Formula & Symmetry & System & Method & Remark & Result \\
\hline
Sc substituting for S in free-standing monolayer 2H-MoS$_{2}$ & - & - & DFT-HSE06 & a lower bound, as the guest's own compounds aren't counted; not checked against measurements & formation enthalpy of the neutral defect, ΔH$_{f}$(q = 0), Mo-rich, Sc chemical potential set by hcp Sc 0.17 eV; formation enthalpy of the neutral defect, ΔH$_{f}$(q = 0), S-rich, Sc chemical potential set by hcp Sc 1.63 eV \\
α-aluminum(III) oxide & R$\bar{3}$c & chlorine replacing oxygen next to germanium replacing aluminum, charge +1, spin 1/2, about C1 symmetry, nucleus: Al with 5 O at 1.77 to 2.02 Å and 1 Cl at 2.12 Å, 4.07 Å from the atom with the most spin & DFT-HSE06 & this charge is never the stable one; the isotropic part lacks core polarization & aluminum-27 A-tensor principal value closest to zero 4.70 MHz; ²⁷Al principal hyperfine constant A$_{ii}$ (middle in magnitude) 4.92 MHz; largest-magnitude principal component of A(²⁷Al) 6.58 MHz \\
m-hafnium(IV) oxide & - & barium replacing hafnium next to sulfur replacing oxygen, lowest-energy structure taken separately for each charge & DD-r²SCAN & not checked against measurements & relaxation volume at charge +2, Fermi level at the top of the valence band 19.8 Å3; relaxation volume at charge +2, Fermi level at the bottom of the conduction band 22.3 Å3; change in formation energy per unit tensile biaxial strain in the (001) plane for charge state +2 with the Fermi level at the valence band maximum -448 meV/%; dE_f/dε (uniaxial stress ∥ [100], tensile ε > 0, q = +2, E$_{F}$ = E$_{VBM}$) -114 meV/% \\
amorphous oxide of In and Zn in the atomic ratio 2:1 & - & Zn atom (with a share of the trapped electrons; neighbours O at 1.95, 1.99 and 2.13 Å; nearest metal In at 2.60 Å; 3.48 Å from the defect) at interstitial H (charge -1; as a hydroxyl; nearest metals Zn at 2.4 Å, In at 2.8 Å, In at 2.9 Å, In at 3.0 Å and In at 3.1 Å) & DFT-r2SCAN & not checked against measurements; a learned potential made the glass; metals trap two of the electrons, and in HSE06 such forms are almost never as stable as charge +1; without the cell's charged background, about 0.2 eV higher per unit of positive charge; with the core hole its sign may differ & initial-state Zn 1s binding energy relative to the average for zinc in the defect-free film 0.78 eV; Zn 1s binding energy shift without final-state effects, relative to the same atom in the absence of the defect 0.26 eV \\